Simulation summary

At the HSE06 on r²SCAN geometries level, an In atom (bonded to 5 O; to 4 O without the defect; 3.40 Å from the defect) at an O vacancy (charge +2; the missing O was bonded to 1 In, 1 Ga and 1 Zn; nearest metals Zn at 2.2 Å, Ga at 3.0 Å, Zn at 3.4 Å, In at 3.4 Å and Zn at 3.4 Å) in low-density amorphous structure of InGaZnO4 at 5.24 grams per cubic centimetre (remark: such values missed their lab check, which had only other elements; a learned potential made the glass; the structure isn't a minimum in HSE06; includes a lasting rearrangement of the glass) shows a quadrupole coupling C_Q of ¹¹⁵In of 257 MHz.